Simulation summary

[r²SCAN+rVV10] PbCl2-type CaCl2: frequency of the lowest-lying optical mode = 44 1/cm, maximum phonon frequency ω_max = 306 1/cm
[r²SCAN+rVV10] 2H-MoS2: frequency of the lowest-lying optical mode = 25 1/cm, maximum phonon frequency ω_max at Γ (with NAC) = 475 1/cm
[r²SCAN+rVV10] monoclinic KPb2SbTe4 (space group C2/m): frequency of the lowest-lying optical mode = 28 1/cm, maximum phonon frequency ω_max at Γ (with NAC) = 157 1/cm
[r²SCAN+rVV10] beta-CsSnBr3: frequency of the lowest-lying optical mode = 15 1/cm, maximum phonon frequency ω_max at Γ (with NAC) = 162 1/cm, frequency of Cs vibrating in phase with its periodic images = 41 1/cm